Calculated properties

[DLPNO-CCSD(T)/CBS//B3LYP-D4 plus ωB97M-V/SMD solvation] H₂SO₄ + Si(OH)₃(OSiH₃) = Si(OH)₃(OS(O)₂(OH)) + SiH₃(OH) (aqueous, forward reaction), non-ionized species at 1 mol·L⁻¹ in pure water, solvent not modeled explicitly (remark: checked against only a few measurements): change in Gibbs energy on reaction at 25 °C = 20.1 kJ/mol
[ωB97M-V/C-PCM//B3LYP-D4] reaction H₃PO₄ + Ge(OH)₃(OGe(OH)₃) → P(O)(OH)₂(OGe(OH)₃) + Ge(OH)₄ in water, non-ionized species at 1 mol·L⁻¹ in pure water, solvent not modeled explicitly (remark: checked against only a few measurements): change in Gibbs energy on reaction at 25 °C = 4.0 kJ/mol
[r2SCAN-D4/SMD//B3LYP-D4] HF + SiH₂(SiH₃)₂ reaction yielding SiH₂F(SiH₃) + SiH₄ in water, non-ionized species at 1 mol·L⁻¹ in pure water, solvent not modeled explicitly (remark: checked against only a few measurements; the continuum hydrates HF too weakly): change in Gibbs energy on reaction at 25 °C = -97.3 kJ/mol
[DLPNO-CCSD(T)/CBS//B3LYP-D4 plus ωB97M-V/SMD solvation] solution-phase process Si(NH₂)₃(N(CH₃)₂) + H₂O → CH₃(NHCH₃) + Si(OH)(NH₂)₃ (solvent: water), non-ionized species at 1 mol·L⁻¹ in pure water, solvent not modeled explicitly (remark: checked against only a few measurements): change in Gibbs energy on reaction at 25 °C = -67.2 kJ/mol
[PBE0-D3(BJ)/SMD//B3LYP-D4] the aqueous reaction S(O)2(OH)(OOH) + GeH2(GeH3)2 → H2SO4 + GeH(OH)(GeH3)2, undissociated molecules at 1 mol/L in pure water, no explicit solvent (remark: checked against only a few measurements): change in Gibbs energy on reaction at 25 °C = -368.8 kJ/mol
[r2SCAN-D4/SMD//B3LYP-D4] aq. reaction forming TiF(OH)₃ plus Ti(OH)₄ from HF plus Ti(OH)₃(OTi(OH)₃), non-ionized species at 1 mol·L⁻¹ in pure water, solvent not modeled explicitly (remark: checked against only a few measurements; the continuum hydrates HF too weakly): change in Gibbs energy on reaction at 25 °C = -36.6 kJ/mol
[LC-ωPBE-D3(BJ)/SMD//B3LYP-D4] aqueous substitution reaction between H₃PO₄ and Zr(OH)₃(NHZr(OH)₃) yielding Zr(OH)₃(OP(O)(OH)₂) and Zr(OH)₃(NH₂), non-ionized species at 1 mol·L⁻¹ in pure water, solvent not modeled explicitly (remark: checked against only a few measurements): change in Gibbs energy on reaction at 25 °C = -101.1 kJ/mol
[DLPNO-CCSD(T)/CBS//B3LYP-D4 plus ωB97M-V/SMD solvation] the aqueous reaction H2O2 + V(O)(OH)2(OV(O)(OH)2) → V(O)(OH)3 + V(O)(OH)2(OOH), undissociated molecules at 1 mol/L in pure water, no explicit solvent (remark: checked against only a few measurements; a large T1 diagnostic): change in Gibbs energy on reaction at 25 °C = 17.0 kJ/mol
[PBE0-D3(BJ)/SMD//B3LYP-D4] the aqueous reaction HF + Si(OH)(NH2)3 → NH3 + SiF(OH)(NH2)2, undissociated molecules at 1 mol/L in pure water, no explicit solvent (remark: checked against only a few measurements; the continuum hydrates HF too weakly): change in Gibbs energy on reaction at 25 °C = -89.7 kJ/mol
[ωB97M-V/C-PCM//B3LYP-D4] aqueous reaction H3PO4 + Sn(OH)2(CH3)(OSn(OH)2(CH3)) → Sn(OH)3(CH3) + Sn(OH)2(CH3)(OP(O)(OH)2), non-ionized species at 1 mol·L⁻¹ in pure water, solvent not modeled explicitly (remark: checked against only a few measurements): change in Gibbs energy on reaction at 25 °C = -17.8 kJ/mol
[LC-ωPBE-D3(BJ)/SMD//B3LYP-D4] H₂O₂ + SiH₃(GeH₃) reaction yielding H₂O + GeH₂(OH)(SiH₃) in water, non-ionized species at 1 mol·L⁻¹ in pure water, solvent not modeled explicitly (remark: checked against only a few measurements): change in Gibbs energy on reaction at 25 °C = -351.9 kJ/mol
[PBE0-D3(BJ)/SMD//B3LYP-D4] the aqueous reaction HCl + Si(NH2)(NHSiH3)3 → NH3 + SiCl(NHSiH3)3, undissociated molecules at 1 mol/L in pure water, no explicit solvent (remark: checked against only a few measurements): change in Gibbs energy on reaction at 25 °C = -51.4 kJ/mol
[PBE0-D3(BJ)/SMD//B3LYP-D4] HF + Si(OH)(GeH₃)(SiH₃)₂ reaction yielding SiF(OH)(SiH₃)₂ + GeH₄ in water, non-ionized species at 1 mol·L⁻¹ in pure water, solvent not modeled explicitly (remark: checked against only a few measurements; the continuum hydrates HF too weakly): change in Gibbs energy on reaction at 25 °C = -96.6 kJ/mol
[DLPNO-CCSD(T)/CBS//B3LYP-D4 plus ωB97M-V/SMD solvation] H₃PO₄ + SiH(SiH₃)₃ = Si(SiH₃)₃(OP(O)(OH)₂) + H₂ (aqueous, forward reaction), non-ionized species at 1 mol·L⁻¹ in pure water, solvent not modeled explicitly (remark: checked against only a few measurements): change in Gibbs energy on reaction at 25 °C = -32.8 kJ/mol
[r2SCAN-D4/SMD//B3LYP-D4] aqueous substitution reaction between H₃PO₄ and Ti(OH)₃(OSi(OH)₃) yielding Ti(OH)₃(OP(O)(OH)₂) and Si(OH)₄, non-ionized species at 1 mol·L⁻¹ in pure water, solvent not modeled explicitly (remark: checked against only a few measurements): change in Gibbs energy on reaction at 25 °C = -8.0 kJ/mol
[PBE0-D3(BJ)/SMD//B3LYP-D4] HCl + SiF(OSiH₃)₃ reaction yielding SiFCl(OSiH₃)₂ + SiH₃(OH) in water, non-ionized species at 1 mol·L⁻¹ in pure water, solvent not modeled explicitly (remark: checked against only a few measurements): change in Gibbs energy on reaction at 25 °C = 18.2 kJ/mol
[ωB97M-V/SMD//B3LYP-D4] NH₂OH + Si(OH)₃(OSiF₃) reaction yielding SiF₃(ONH₂) + Si(OH)₄ in water, non-ionized species at 1 mol·L⁻¹ in pure water, solvent not modeled explicitly (remark: checked against only a few measurements): change in Gibbs energy on reaction at 25 °C = 17.3 kJ/mol, electronic reaction energy = 22.1 kJ/mol
[ωB97M-V/SMD//B3LYP-D4] aq. reaction forming GeF₂Cl(OH) plus Ge(OH)₄ from HCl plus Ge(OH)₃(OGeF₂(OH)), non-ionized species at 1 mol·L⁻¹ in pure water, solvent not modeled explicitly (remark: checked against only a few measurements): change in Gibbs energy on reaction at 25 °C = -22.8 kJ/mol, electronic reaction energy = -17.6 kJ/mol
[DLPNO-CCSD(T)/CBS//B3LYP-D4 plus ωB97M-V/SMD solvation] aqueous reaction SiF(NH2)2(N(SiH3)2) + H3PO4 → SiF(NH2)2(OP(O)(OH)2) + SiH3(NHSiH3), non-ionized species at 1 mol·L⁻¹ in pure water, solvent not modeled explicitly (remark: checked against only a few measurements): change in Gibbs energy on reaction at 25 °C = -43.1 kJ/mol
[r2SCAN-D4/SMD//B3LYP-D4] H₂O₂ + GeH(GeH₃)(SiH₃)₂ reaction yielding H₂O + GeH(GeH₃)(SiH₃)(OSiH₃) in water, non-ionized species at 1 mol·L⁻¹ in pure water, solvent not modeled explicitly (remark: checked against only a few measurements): change in Gibbs energy on reaction at 25 °C = -402.4 kJ/mol
[ωB97M-V/C-PCM//B3LYP-D4] the aqueous reaction H3FO6Si4 (SMILES F[Si]12O[SiH]3O[SiH](O[SiH](O3)O1)O2) + H3PO4 → H6FO10PSi4 (SMILES O=P(O)(O)O[Si]1(F)O[SiH]2O[SiH](O)O[SiH](O2)O1), undissociated molecules at 1 mol/L in pure water, no explicit solvent (remark: checked against only a few measurements): change in Gibbs energy on reaction at 25 °C = -48.8 kJ/mol
[DLPNO-CCSD(T)/CBS//B3LYP-D4 plus ωB97M-V/SMD solvation] aqueous reaction HOOCCOOH + Sn(OH)3(OIn(OH)2(H2O)) → In(OH)2(OC(O)(C(O)(OH)))(H2O) + Sn(OH)4, non-ionized species at 1 mol·L⁻¹ in pure water, solvent not modeled explicitly (remark: checked against only a few measurements): change in Gibbs energy on reaction at 25 °C = -37.6 kJ/mol
[PBE0-D3(BJ)/SMD//B3LYP-D4] reaction HF + [Si(OH)₃(SiH₂BH₃)]⁻ = SiF(OH)₃ + [SiH₃(BH₃)]⁻ (aqueous, as written), non-ionized species at 1 mol·L⁻¹ in pure water, solvent not modeled explicitly (remark: ωB97M-V favors borates' fluorination far too much, to judge by measurements; the continuum hydrates HF too weakly; continuum solvation is poor at so high a charge): change in Gibbs energy on reaction at 25 °C = -139.9 kJ/mol
[DLPNO-CCSD(T)/CBS//B3LYP-D4 plus ωB97M-V/SMD solvation] H₂O + GeH(GeH₃)₂(SiH₃) reaction yielding GeH(OH)(GeH₃)₂ + SiH₄ in water, non-ionized species at 1 mol·L⁻¹ in pure water, solvent not modeled explicitly (remark: checked against only a few measurements): change in Gibbs energy on reaction at 25 °C = 8.8 kJ/mol
[DLPNO-CCSD(T)/CBS//B3LYP-D4 plus ωB97M-V/SMD solvation] aq. reaction forming Ta(O)Br(OH)₂ plus Ta(O)(OH)₃ from HBr plus Ta(O)(OH)₂(OTa(O)(OH)₂), non-ionized species at 1 mol·L⁻¹ in pure water, solvent not modeled explicitly (remark: checked against only a few measurements): change in Gibbs energy on reaction at 25 °C = -5.7 kJ/mol
[LC-ωPBE-D3(BJ)/SMD//B3LYP-D4] Si(OH)₃(NHCH₃) + HF reaction yielding CH₃(NH₂) + SiF(OH)₃ in water, non-ionized species at 1 mol·L⁻¹ in pure water, solvent not modeled explicitly (remark: checked against only a few measurements; the continuum hydrates HF too weakly): change in Gibbs energy on reaction at 25 °C = -80.7 kJ/mol
[DLPNO-CCSD(T)/CBS//B3LYP-D4 plus ωB97M-V/SMD solvation] CH₃C(O)OOH + GeH(OH)₃ reaction yielding CH₃COOH + Ge(OH)₄ in water, non-ionized species at 1 mol·L⁻¹ in pure water, solvent not modeled explicitly (remark: checked against only a few measurements): change in Gibbs energy on reaction at 25 °C = -385.0 kJ/mol
[ωB97M-V/SMD//B3LYP-D4] NH₂OH + Si(OH)₂(OSiH₃)₂ reaction yielding Si(OH)₂(ONH₂)(OSiH₃) + SiH₃(OH) in water, non-ionized species at 1 mol·L⁻¹ in pure water, solvent not modeled explicitly (remark: checked against only a few measurements): change in Gibbs energy on reaction at 25 °C = 19.2 kJ/mol, electronic reaction energy = 18.5 kJ/mol
[DLPNO-CCSD(T)/CBS//B3LYP-D4 plus ωB97M-V/SMD solvation] HF + Si(OH)(SiH₃)₂(OSiH₃) reaction yielding SiF(OH)(SiH₃)(OSiH₃) + SiH₄ in water, non-ionized species at 1 mol·L⁻¹ in pure water, solvent not modeled explicitly (remark: checked against only a few measurements; the continuum hydrates HF too weakly): change in Gibbs energy on reaction at 25 °C = -158.3 kJ/mol
[DLPNO-CCSD(T)/CBS//B3LYP-D4 plus ωB97M-V/SMD solvation] Si(OH)₂(CH₃)(OSiH₃) + H₂O₂ reaction yielding Si(OH)₂(CH₃)(OOH) + SiH₃(OH) in water, non-ionized species at 1 mol·L⁻¹ in pure water, solvent not modeled explicitly (remark: checked against only a few measurements): change in Gibbs energy on reaction at 25 °C = 27.0 kJ/mol
[ωB97M-V/C-PCM//B3LYP-D4] H₂O + In(OH)₂(NH₂)(H₂O) reaction yielding NH₃ + In(OH)₃(H₂O) in water, non-ionized species at 1 mol·L⁻¹ in pure water, solvent not modeled explicitly (remark: checked against only a few measurements): change in Gibbs energy on reaction at 25 °C = 35.2 kJ/mol
[DLPNO-CCSD(T)/CBS//B3LYP-D4 plus ωB97M-V/SMD solvation] SiHF(GeH₃)₂ + H₂O reaction yielding SiF(OH)(GeH₃)₂ + H₂ in water, non-ionized species at 1 mol·L⁻¹ in pure water, solvent not modeled explicitly (remark: checked against only a few measurements): change in Gibbs energy on reaction at 25 °C = -74.9 kJ/mol